{"formula": "aqueous conversion of [Ni(C2H6NO)(H2O)4]⁺ (octahedral, triplet, ligand bound by 1 alcohol O and 1 amine N) to [Ni(C2H7NO)(OH)(H2O)4]⁺ (octahedral, triplet, ligand bound by 1 amine N, protonated at alcohol O)", "case": "balanced by liquid water; ligand, in any protonation state: ethanolamine", "xc": "r2SCAN-D4/SMD//B3LYP-D4 with no outer waters", "remark": "not checked against measurements", "standard-state Gibbs free energy change (25 °C) [kJ/mol]": -0.4}
{"formula": "the aqueous conversion of [Ni(OH)2(H2O)4] (octahedral, triplet) to [Ni(OH)2(H2O)3] (square pyramidal, triplet)", "case": "balanced by liquid water", "xc": "LC-ωPBE-D3(BJ)/SMD//B3LYP-D4 with no outer waters", "remark": "not checked against measurements", "standard-state Gibbs free energy change (25 °C) [kJ/mol]": -5.7}
{"formula": "aqueous conversion of [Ce(C2H6O7P2)(H2O)7]²⁺ (tricapped trigonal prismatic, singlet, ligand bound by 2 phosphoryl O, protonated at alcohol O and phosphoryl O ×2) to [Ce(C2H7O7P2)(OH)(H2O)6]²⁺ (tricapped trigonal prismatic, singlet, ligand bound by 2 phosphoryl O, protonated at alcohol O and phosphoryl O ×3)", "case": "balanced by liquid water; ligand, in any protonation state: 1-hydroxyethane-1,1-diphosphonate", "xc": "LC-ωPBE-D3(BJ)/SMD//B3LYP-D4 with no outer waters", "remark": "not checked against measurements", "standard-state Gibbs free energy change (25 °C) [kJ/mol]": 9.6}
{"formula": "aqueous conversion of [Cu(H2O)4]⁺ (tetrahedral, singlet) to [Cu(H2O)3]⁺ (trigonal planar, singlet)", "case": "balancing H2O in the liquid state", "xc": "ωB97M-V/SMD//B3LYP-D4 with 12 explicit outer waters and a learned potential's vibrations", "remark": "not checked against measurements; unsure by about 10 kJ/mol", "standard-state Gibbs free energy change (25 °C) [kJ/mol]": 6.0}